At the r2SCAN+rVV10 level, a rearranged form of amorphous Si3N4 with NH2 and NH, after replacing 0.9 NH2 per nm² by F (1.16 nm² cell) (remark: one patch of a glass that a learned potential made) shows a shift of the vacuum level from the unmodified surface (against the potential deep in the slab) of 0.07 eV.
At the transition-state theory on PBEsol with r2SCAN+rVV10's prefactor level, an isolated Mo adatom at the A step of stepped Cu(111) (square microfacet) (remark: the same calculation in r2SCAN+rVV10 missed its lab check on barriers; the adatom is metastable, as it's lower once it enters or rearranges the surface) shows a rate per path of descending the step by a hop (25 °C) of 0.16 s⁻¹, a rate per path of descending the step by a hop (100 °C) of 65 s⁻¹, a rate per path of descending the step by a hop (250 °C) of 60000 s⁻¹ and a rate per path of descending the step by a hop (400 °C) of 2.6e+06 s⁻¹.
At the r2SCAN+rVV10 level, monoclinic P21/c ZrO₂ with 6.25% cation-site Sc doping and 1.56% of O sites vacant for charge compensation (clamped to the polar phase's (111) plane at +1% biaxial strain, in its own lowest orientation, one quasi-random Zr30Sc2O63 cell) shows a mean Bader charge of Sc of 2.11 e, a mean Bader charge of Zr of 2.67 e and a mean Bader charge of O of -1.34 e.
According to PBE0-D3(BJ)/SMD//B3LYP-D4, the aqueous cleavage of the Hf-O bond of Hf(OH)3-OAl(OH)2(H2O) (a cluster model of doped or mixed HfO2) by F⁻ (3 further explicit waters, etchant at 1 mol/L, a path on which the metal first binds the new group) (remark: this method missed its lab check; the change with temperature is unreliable; the metal has fewer neighbors than in many solids, so may react far more easily than its film; the metal may hold too few waters; ωB97M-V's barriers on metals are below measured ones; forms with a further bridge, which can be much lower, were left out) has a log10 of the Eyring rate per bond in s⁻¹ (80 °C, 1 mol/L of etchant) of 5.5.
At the r2SCAN level, F on O's site in amorphous InGaZnO4 (charge +1, as a fluoride ion, with F bonded to Ga at 2.11 Å, Zn at 2.19 Å, In at 2.22 Å, Zn at 2.36 Å) (remark: a learned potential made the glass) shows a highest harmonic wavenumber of the defect's atoms, with the host held of 351 cm-1 and a Bader charge of that F of -0.81 e.
At the PW6B95-D3(BJ)//ωB97X-D3(BJ) level, the product-side complex on the gas-phase pathway from NH₃ + SiF(OSiH₃)₃ to HF + Si(NH₂)(OSiH₃)₃ (singlet; second reactant: a molecular model of a fluoride; surface modeled: silica) (remark: not checked against measurements) shows an enthalpy at 298 K relative to the separated reactants of 42.4 kJ/mol.
According to HISS, a substitutional Y atom (Y_Si) in silicon-I (net spin 1 μB at charge 0 and 0 μB at charge -1) (remark: other motions may carry the capture; such barriers missed their lab check, and real ones can be far lower) has a Marcus capture barrier (electron capture at charge 0) of 0.63 eV.
At the r2SCAN+rVV10 level, Ga-doped tetragonal (P42/nmc) Hf₀.₅Zr₀.₅O₂ with Ga on 6.25% of cation sites and compensating vacancies on 1.56% of O sites (clamped to the polar phase's (111) plane at 0% biaxial strain, in its own lowest orientation, one quasi-random Hf15Zr15Ga2O63 cell) (remark: the tetragonal cell is distorted, and is tetragonal only on average) shows an effective coordination number of O of 3.1 and a mean bond length of O of 2.117 Å.
At the r2SCAN+rVV10 level, a Pca2_1 Hf₀.₅Zr₀.₅O₂(001) ferroelectric capacitor with RhAl(110) top and bottom electrodes in short circuit (8 cation planes thick, ordered alloy, CsCl-type RhAl strained to fit the film, abrupt single-domain model, polarization counted from cubic fluorite, planes counted from the interface that the polarization points away from) (remark: not checked against measurements) shows an out-of-plane polar cation-anion offset in cation plane 2 of 0.30 Å, an out-of-plane polar cation-anion offset in cation plane 3 of 0.32 Å, an out-of-plane polar cation-anion offset in cation plane 4 of 0.32 Å, an out-of-plane polar cation-anion offset in cation plane 5 of 0.32 Å, an out-of-plane polar cation-anion offset in cation plane 6 of 0.33 Å and an out-of-plane polar cation-anion offset in cation plane 7 of 0.34 Å.
According to PBEsol, carbon diffusion in bulk face-centered cubic rhodium (remark: the same calculation in r2SCAN missed its lab check) has an energy of the substitutional C above the most stable state of C there of 1.56 eV and an energy of the interstitial C above the most stable state of C there of 0.00 eV.
According to r2SCAN+rVV10, tetragonal (P42/nmc) ZrO2 with Lu on 6.25% of the cation sites and Nb on 6.25% of the cation sites (stress-free, one quasi-random Zr28Lu2Nb2O64 cell) (remark: this method missed its lab check) has a mean static permittivity (at fixed strain) of 45.3, a lowest principal static permittivity (at fixed strain) of 19.7, a middle principal static permittivity (at fixed strain) of 55.0 and a highest principal static permittivity (at fixed strain) of 61.0.
According to rev-vdW-DF2//r2SCAN+rVV10, the reaction O-H* + Hf(NEtMe)4 → O-Hf(NEtMe)3* + HNEtMe (first ligand exchange) on amorphous SiO₂ with 4.1 OH groups per square nanometer (1.45 nm² cell) (remark: not checked against measurements; one patch of a glass that a learned potential made) has an adsorption energy before reaction (negative if bound) of -1.31 eV, a reaction energy (from the separated reactants to the separated products) of -1.96 eV, a reaction energy (from the separated reactants to the adsorbed products, before desorption) of -2.15 eV and a desorption energy of the gaseous product of 0.19 eV.
According to harmonic transition-state theory on RPBE//rev-vdW-DF2, the reaction AlH3(N(CH3)3)* → AlH2(N(CH3)3)* + H* on Al/Sc-terminated Al3Sc(111) precovered with 16.4 Al per nm² (1.16 nm² cell) (remark: the surface itself rearranges; the barrier may be too high, as the path starts above the reactants' lowest state; may be too fast, as any rise to the separated fragments isn't counted) has a log10 of the forward rate constant in s⁻¹ (200 °C) of 6.9, a log10 of the forward rate constant in s⁻¹ (300 °C) of 7.9 and a log10 of the forward rate constant in s⁻¹ (400 °C) of 8.6.
According to r2SCAN+rVV10, a surface Ru atom (bonded to 8 Al and 6 Ru; 2.1 Å below the surface's top heavy atom; one of 8 alike) of pristine RuAl (110) facet has a shortest bond length Ru-Al of 2.56 Å, a longest bond length Ru-Al of 2.58 Å, a shortest bond length Ru-Ru of 2.96 Å and a longest bond length Ru-Ru of 2.98 Å.
At the CCSD(T)//ωB97X-D3(BJ) level, the gas-phase dissociative ionization e⁻ + GeF3(OH) → GeF3 + OH⁺ + 2 e⁻ (remark: not checked against measurements) shows a thermochemical threshold energy at 0 K of 17.49 eV.
According to HSE06, a vacant N site (Va_N) in hexagonal gallium nitride (charge 0, spin 1/2, about Cs symmetry, nucleus: Ga with 3 N at 1.94 to 2.00 Å, 2.96 Å from the atom with the most spin) (remark: the isotropic part lacks core polarization) has an isotropic ⁶⁹Ga hyperfine coupling a of 653 MHz and an axial ⁶⁹Ga hyperfine coupling b (A∥ = a + 2b) of 28.4 MHz.
At the harmonic transition-state theory on optB88-vdW//rev-vdW-DF2 level, the loss of one N atom from adsorbed CH₃CN to the Al/Ni-terminated NiAl(110) surface, leaving CH₃C* and N* (remark: the same calculation in rev-vdW-DF2 missed its lab check on barriers) shows a log10 of the forward rate constant in s⁻¹ (200 °C) of -2.8, a log10 of the forward rate constant in s⁻¹ (300 °C) of -0.1, a log10 of the forward rate constant in s⁻¹ (400 °C) of 1.8, a log10 of the backward rate constant in s⁻¹ (300 °C, per site at unit coverages) of 1.0 and a log10 of the reaction probability per collision from the gas (300 °C) of -7.9.
According to PBE0-D3(BJ) on r2SCAN+rVV10 geometries, the reaction Si-O + H2O → Si-OH + H-O of one molecule with one Si-O bond in a-HfSiO₄ (at one 1.61 Å bond picked as typical, with the attacked Si bonded to 4 O, and the leaving O to 1 Si and 2 Hf at angles of 96° and 159° to the bond) (remark: the same calculation in r2SCAN+rVV10 missed its lab check on reaction energies; a learned potential made the glass; other bonds change too; the search is unsure in glasses with a metal; the attacked bond doesn't fully break) has a reaction energy (from the free gas and the empty glass, negative if favourable) of 0.13 eV.
According to r2SCAN, an In atom (bonded to 6 O; to 5 O without the defect; 3.49 Å from the defect) at an O vacancy (charge 0; the missing O was bonded to 2 Ga and 1 Zn; nearest metals Ga at 1.4 Å, Ga at 1.7 Å, Zn at 2.0 Å, Zn at 3.0 Å and In at 3.2 Å) in amorphous In-Ga-Zn-O (In:Ga:Zn = 2:1:2) (remark: such values missed their lab check, which had only other elements; a learned potential made the glass) has a quadrupole coupling C_Q of ¹¹⁵In of -144 MHz and a field-gradient asymmetry η of 0.70.
At the ωB97M-V//ωB97X-D3(BJ) level, gaseous Zn(allyl)Me (name: (allyl)(methyl)zinc) shows a change in the cation's energy on relaxing from the neutral's geometry of -0.49 eV.
According to LAK, orthorhombic NiNbB₂ in Pnma (r2SCAN structure, axes b < a < c) has a ballistic conductance per area (across the (111) plane) of 0.340 ×10¹⁵ S/m².
At the harmonic transition-state theory on optB88-vdW//rev-vdW-DF2 level, the decomposition of SiCl₄* to SiCl₃* + Cl* over silicon-terminated C54 TiSi₂(111) with additional preadsorbed silicon (8.8 atoms/nm²) (1.36 nm² cell) (remark: the same calculation in rev-vdW-DF2 missed its lab check on clean surfaces' barriers; DFT didn't follow the whole path) shows a log10 of the forward rate constant in s⁻¹ (200 °C) of 5.4, a log10 of the forward rate constant in s⁻¹ (300 °C) of 6.6, a log10 of the forward rate constant in s⁻¹ (400 °C) of 7.4, a log10 of the backward rate constant in s⁻¹ (300 °C, per site at unit coverages) of 1.4 and a log10 of the reaction probability per collision from the gas (300 °C) of -5.1.
At the HISS level, N-doped amorphous In-Zn-O (one N_O, In:Zn = 1:3) (at an O site originally bonded to Zn at 1.98 Å, Zn at 2.03 Å, Zn at 2.04 Å, In at 2.06 Å) (remark: a learned potential made the glass; not checked against measurements, and a related check on crystals missed; a single hole may be bound too weakly; one site in one model) shows an effective correlation energy U of -0.13 eV.
At the r2SCAN+rVV10 level, one He atom in amorphous Si₃₆O₇₅H₆ cell representing SiO₂ with one OH per six silicon atoms (at one cell's lowest site, centred 2.94 Å from the nearest atom of the undisturbed glass, closest contact He to O 2.96 Å) (remark: not checked against measurements; the glass is a bond-switching model) shows a solution energy (from the free gas, negative if bound) of -0.05 eV and a zero-point correction to the solution energy of 0.02 eV.
According to harmonic transition-state theory on r2SCAN+rVV10//rev-vdW-DF2, the dissociation of adsorbed MoO₂Br₂ into adsorbed MoOBr₂ and O on O-precovered Mo(110) (6.2 O atoms per nm²) (1.12 nm² cell) (remark: the same calculation in rev-vdW-DF2 missed its lab check on clean surfaces' barriers; the layer rearranges into a higher form than its reference, and a lower one may exist; it may split as it lands; may be too fast, as any rise to the separated fragments isn't counted) has a log10 of the forward rate constant in s⁻¹ (200 °C) of 6.4, a log10 of the forward rate constant in s⁻¹ (300 °C) of 7.5 and a log10 of the forward rate constant in s⁻¹ (400 °C) of 8.3.
According to HSE06, a vacant O site adjacent to a C-on-Al substitution (Va_O–C_Al) in α-alumina (charge 0, spin 1/2, about C1 symmetry, nucleus: Al with 6 O at 1.81 to 2.03 Å, 2.4 Å from the atom with the most spin) (remark: this charge is never the stable one) has a quadrupole coupling eQVzz/h of ²⁷Al of -3.54 MHz, a field-gradient asymmetry η of 0.80, a net spin on the atom (in its Voronoi cell) of 0.004 electrons and a net s spin on the atom (in its PAW sphere) of 0.002 electrons.
At the DD-r2SCAN level, a Ru-on-Al substitution (Ru_Al) in wurtzite aluminum nitride (net spin 1 μB at charge 0 and 2 μB at charge -1) (remark: the spin is unsure) shows a transition level above valence band (0/-1) of 3.92 eV and a transition level below conduction band (0/-1) of 2.73 eV.
According to r2SCAN, an O atom (bonded to 2 Ga and 1 Zn at 1.79 to 1.95 Å) in amorphous Ga-Zn oxide (Ga:Zn = 1:1) (defect-free, quenched sample 1) (remark: such values missed their lab check; a learned potential made the glass) has a quadrupole coupling C_Q of ¹⁷O of 5.25 MHz and a field-gradient asymmetry η of 0.86.
At the HSE06 ΔSCF on r2SCAN+rVV10 geometries level, a Hf atom (bonded to 4 Cl, and to 3 O of the surface) of intact adsorbed HfCl4 on MgO with a hydroxylated (111) face carrying bridging OH at an areal density of 13.1 nm⁻² (coverage 1.09 per nm²) (remark: not checked against measurements; less sure for a transition metal in a compound) shows a core-level Hf 4f7/2 binding-energy shift (relative to Hf bonded to 4 Cl in gaseous HfCl4) of -4.47 eV.
According to optB88-vdW//rev-vdW-DF2, the reaction 4 CoSi(s) + Co(CH2CHCH2)(CO)3(g) → 5/2 Co2Si(s) + 3/2 SiO2(s) + 19/4 C(s) + 5/4 CH4(g) (remark: this method missed its lab check, putting depositions too far uphill) has an electronic reaction energy of -9.29 eV, a reaction free energy with each gas at 1 bar (200 °C) of -8.63 eV, a reaction free energy with each gas at 1 bar (300 °C) of -8.49 eV and a reaction free energy with each gas at 1 bar (400 °C) of -8.35 eV.
According to ωB97X-D3(BJ), gaseous MoO(NMe2)2⁺ (doublet, cation of: bis(dimethylamido)oxomolybdenum) has a zero-point energy of 4.615 eV.
At the ωB97M-V/SMD//B3LYP-D4 level, the second transition state in the aqueous cleavage of the Si-Si bond of Si(OH)3-SiH3 (a cluster model of silicon) by water (6 further explicit waters, in pure water, associative path; at this point: Si-Si breaks and H transfer) shows a Si-Si Wiberg bond order (bond to the leaving group) of 0.33, an intrinsic atomic orbital charge on the central Si of 1.82 e and an intrinsic atomic orbital charge on the leaving Si of -0.21 e.